Computed values

* Sc3CoGa3Si2 (P-62m): r2SCAN EFG tensor eigenvalue V_zz for Si -3.21 ×10²¹ V/m², EFG asymmetry (Si) 0.00
* Rh3Sn (I4/mmm): r2SCAN EFG tensor eigenvalue V_zz for Sn -1.89 ×10²¹ V/m², EFG asymmetry (Sn) 0.00
* beta-MnO2 (P42/mnm): r²SCAN+U EFG tensor eigenvalue V_zz for Mn 1.13 ×10²¹ V/m², EFG asymmetry (Mn) 0.67, Mn quadrupolar coupling magnitude 9.01 MHz, highest zero-field quadrupole resonance frequency of the Mn nuclei 2.52 MHz, EFG tensor eigenvalue V_zz for O -11.4 ×10²¹ V/m², EFG asymmetry (O) 0.30
* CsNpO4 (P4/mmm): r2SCAN EFG tensor eigenvalue V_zz for Cs 0.40 ×10²¹ V/m², EFG asymmetry (Cs) 0.00, Cs quadrupolar coupling magnitude 0.033 MHz, highest zero-field quadrupole resonance frequency of the Cs nuclei 0.007 MHz, EFG tensor eigenvalue V_zz for Np 109 ×10²¹ V/m², EFG asymmetry (Np) 0.00
* IrZnSn4 (C2/m): r2SCAN EFG tensor eigenvalue V_zz for Zn -5.91 ×10²¹ V/m², EFG asymmetry (Zn) 0.19, Zn quadrupolar coupling magnitude 17.4 MHz, highest zero-field quadrupole resonance frequency of the Zn nuclei 5.19 MHz
* C8H7FO2 (P21/c): r²SCAN+rVV10 EFG tensor eigenvalue V_zz for F 26.9 ×10²¹ V/m², EFG asymmetry (F) 0.22
* Ca3MgSn12 (P4/mmm): r2SCAN EFG tensor eigenvalue V_zz for Mg -0.10 ×10²¹ V/m², EFG asymmetry (Mg) 0.00, Mg quadrupolar coupling magnitude 0.468 MHz, highest zero-field quadrupole resonance frequency of the Mg nuclei 0.141 MHz
* Ca3In2P4 (Pnnm): r2SCAN EFG tensor eigenvalue V_zz for In -2.12 ×10²¹ V/m², EFG asymmetry (In) 0.91, In quadrupolar coupling magnitude 39.5 MHz, highest zero-field quadrupole resonance frequency of the In nuclei 6.13 MHz
* NbSbTe4 (Cmc21): r²SCAN+rVV10 EFG tensor eigenvalue V_zz for Nb -1.60 ×10²¹ V/m², EFG asymmetry (Nb) 0.25, Nb quadrupolar coupling magnitude 12.4 MHz, highest zero-field quadrupole resonance frequency of the Nb nuclei 2.06 MHz, EFG tensor eigenvalue V_zz for Sb 11.4 ×10²¹ V/m², EFG asymmetry (Sb) 0.85
* YZr2Zn6 (P6/mmm): r2SCAN EFG tensor eigenvalue V_zz for Y -2.99 ×10²¹ V/m², EFG asymmetry (Y) 0.00, EFG tensor eigenvalue V_zz for Zr -10.9 ×10²¹ V/m², EFG asymmetry (Zr) 0.00, Zr quadrupolar coupling magnitude 46.5 MHz, highest zero-field quadrupole resonance frequency of the Zr nuclei 14.0 MHz
* Sr2Ag6GaAl (C2/m): r2SCAN EFG tensor eigenvalue V_zz for Sr 2.58 ×10²¹ V/m², EFG asymmetry (Sr) 0.27, Sr quadrupolar coupling magnitude 19.0 MHz, highest zero-field quadrupole resonance frequency of the Sr nuclei 3.15 MHz, EFG tensor eigenvalue V_zz for Ga 5.75 ×10²¹ V/m², EFG asymmetry (Ga) 0.23
* BiZr4Te3 (Pmmn): r²SCAN+rVV10 EFG tensor eigenvalue V_zz for Bi 25.7 ×10²¹ V/m², EFG asymmetry (Bi) 0.04, Bi quadrupolar coupling magnitude 262 MHz, highest zero-field quadrupole resonance frequency of the Bi nuclei 43.7 MHz
* BaEr2Se4 (Pnma): r²SCAN+rVV10 EFG tensor eigenvalue V_zz for Ba 3.26 ×10²¹ V/m², EFG asymmetry (Ba) 0.50, Ba quadrupolar coupling magnitude 18.6 MHz, highest zero-field quadrupole resonance frequency of the Ba nuclei 9.67 MHz
* Y2Ti2Ge2N (I4/mmm): r2SCAN EFG tensor eigenvalue V_zz for Ge -0.77 ×10²¹ V/m², EFG asymmetry (Ge) 0.00, Ge quadrupolar coupling magnitude 3.64 MHz, highest zero-field quadrupole resonance frequency of the Ge nuclei 0.606 MHz, EFG tensor eigenvalue V_zz for N 2.74 ×10²¹ V/m², EFG asymmetry (N) 0.00
* Sc4RhBi (P21/m): r2SCAN EFG tensor eigenvalue V_zz for Rh -6.77 ×10²¹ V/m², EFG asymmetry (Rh) 0.81, EFG tensor eigenvalue V_zz for Bi 35.1 ×10²¹ V/m², EFG asymmetry (Bi) 0.14, Bi quadrupolar coupling magnitude 358 MHz, highest zero-field quadrupole resonance frequency of the Bi nuclei 59.5 MHz
* Ni5GaP (P4/mmm): r2SCAN EFG tensor eigenvalue V_zz for Ga -1.07 ×10²¹ V/m², EFG asymmetry (Ga) 0.00, Ga quadrupolar coupling magnitude 4.43 MHz, highest zero-field quadrupole resonance frequency of the Ga nuclei 2.21 MHz, EFG tensor eigenvalue V_zz for P 1.57 ×10²¹ V/m², EFG asymmetry (P) 0.00